First-principles data

## α-quartz SiO2 (P3_221), oxygen self-interstitial (O_i), defect charge -2, C1 point symmetry
RPBE at r2SCAN's lattice results
bond length O-Si (the shortest at the defect, 72-site cell, one k-point): 1.674 Å

## rock-salt ZrN (Fm-3m), F on N's site
GGA-PBEsol results
remark: not checked against measurements
relaxation volume: 3.7 Å³
slope of the formation energy with tensile biaxial strain in the (001) plane: -99 meV/%
slope of the formation energy with tensile strain under uniaxial stress along [100]: -42 meV/%